According to DFT-r2SCAN, rhombohedral ordered Mg0.5Zn0.5O (R-3m) has a nearest-neighbour Zn–O distance of 1.74 Å and a nearest-neighbour Mg–O distance of 2.10 Å.
At the DFT-r2SCAN level, hexagonal Mn2Mo (P6_3/mmc) shows a closest Mn–Mn contact distance of 2.36 Å and a closest Mo–Mo contact distance of 2.74 Å.